## jarosite (KFe$_3$S$_2$O$_{14}$H$_6$)
r²SCAN+U results
K c-axis RMS displacement at 298 K: 0.092 Å
rms vibrational amplitude of potassium in a direction perpendicular to c at 298 K: 0.139 Å
Fe c-axis RMS displacement at 298 K: 0.091 Å
rms vibrational amplitude of iron in a direction perpendicular to c at 298 K: 0.075 Å
H c-axis RMS displacement at 298 K: 0.179 Å
rms vibrational amplitude of hydrogen in a direction perpendicular to c at 298 K: 0.142 Å

## RuP3O9 [P-1]
r²SCAN results
remark: without LO-TO splitting
top zone-centre optical mode: 1258 cm^-1

## ScNbO4 [Pnc2]
r²SCAN results
ΔE$_f$: -3.35 eV atom⁻¹

## Al$_3$AcSrO$_7$ [Cmm2], 600 K
r²SCAN results
single-grain lattice thermal conductivity κ$_l$ (a axis, 100 nm grain): 2.0 W m-1 K-1
κ$_L$ along b in a single 100 nm grain: 2.2 W m-1 K-1
single-grain lattice thermal conductivity κ$_l$ (c axis, 100 nm grain): 1.4 W m-1 K-1

## monoclinic CsEuAsS3 [P21/c], at 300 K
r²SCAN+rVV10 results
single-grain lattice thermal conductivity κ$_l$ (a axis, 100 nm grain): 0.34 W m-1 K-1
κ$_L$ along b in a single 100 nm grain: 0.39 W m-1 K-1
single-grain lattice thermal conductivity κ$_l$ (c axis, 100 nm grain): 0.36 W m-1 K-1

## Al$_4$SbAs$_3$ [P-43m]
r²SCAN+rVV10 results
ω$_{max}$: 395 cm^-1
mean phonon frequency: 229 cm^-1
T$_D$ derived from the average phonon frequency: 438 K
largest phonon band gap: 102 cm^-1
ZPE: 42.5 meV atom⁻¹
mass-specific isochoric heat capacity at 298 K: 0.390 J/g·K

## ZnMnLa$_2$As$_2$O$_2$ [P-4m2], 300 K
r²SCAN results
phononic part of the thermal conductivity for heat flow along the crystallographic a axis: 9.5 W m-1 K-1
lattice thermal conductivity along [010]: 9.5 W m-1 K-1
κ$_{lat}$ (c axis): 4.1 W m-1 K-1

## Y4Al4O11 [Pm], holes
r²SCAN with spin–orbit coupling results
thermopower at 300 K for a doping level of 1e+18 cm⁻³: 521 μV/K
thermopower at 300 K for a doping level of 1e+19 cm⁻³: 326 μV/K
thermopower at 300 K for a doping level of 1e+20 cm⁻³: 150 μV/K
thermopower at 300 K for a doping level of 1e+21 cm⁻³: 36 μV/K